formula; symmetry; method; remark; E_mix (ref. Hf2ZrSnSe8 and Hf2ZrSnS8, both C2/m) [meV atom⁻¹]
Hf2ZrSnSe4S4; C2/m; HSE06 hybrid DFT; doubtful: it includes the strain energy of another functional's geometry; 9.558